Computed values

## MoNbS8Ti2 (C2/m, #12)
GGA-PBEsol results
average of the 6 shortest interatomic distances from the Nb site: 2.444 angstrom

## Nb3SeTe5 (Cm, #8)
GGA-PBE results
average of the 6 shortest interatomic distances from the Nb site: 2.778 angstrom

## TaWNbAsP2 (Cm)
DFT-LDA results
average of the 6 shortest interatomic distances from the Nb site: 2.506 angstrom

## MoNbO8TiW (Pm, #6)
GGA-PBEsol results
average of the 6 shortest interatomic distances from the Nb site: 2.043 angstrom